PBE+U run on MgCoO2 in P3m1 (remark: not the ground state) finished: largest spin moment on one atom = 2.614 μB